PBEsol+SOC predicts that white tin (elemental tin) has a Tc (μ* = 0.10) of 3.7 K and a Tc (μ* = 0.16) of 2.1 K.
PBEsol+SOC gives Hf4Al3 in P6/mmm a Tc (μ* = 0.10) of 0.00 K and a Tc (μ* = 0.16) of 0.00 K.
PBEsol+SOC gives LiPtGa2 in Fm-3m a Tc (μ* = 0.10) of 0.85 K and a Tc (μ* = 0.16) of 0.19 K.
r2SCAN meta-GGA gives Co3Al9Si in P63/mmc a Tc (μ* = 0.10) of 0.00 K and a Tc (μ* = 0.16) of 0.00 K.